First-principles data

Mn2Ga2Si (0001) (P-3m1), 10.0 Å film; HSE (remark: doubtful); workfunction: 4.9 eV
CoCu2 (I4/mmm), (001) surface, 16.5 Å film; r²SCAN; workfunction: 4.5 eV
RhAuCuZn (110) (F-43m), 6.4 Å film; HSE12s (remark: doubtful); workfunction: 4.7 eV
PdCu2Sn4 (10-11) (R-3m), 11.0 Å film; GGA-PBEsol; workfunction: 4.3 eV
Ti2VMo2 (R-3m), (0001) surface, 18.0 Å film; r²SCAN; workfunction: 3.5 eV
YbFe4Ge2 (100) (P42/mnm), 3.5 Å film; HSE (remark: doubtful); workfunction: 4.4 eV
Nb4W3Mo4 (110) (C2/m), 4.4 Å film; HSE; workfunction: 4.2 eV
Fe3Al2Si (P63/mmc), (10-10) surface, 12.4 Å film; HISS; workfunction: 4.3 eV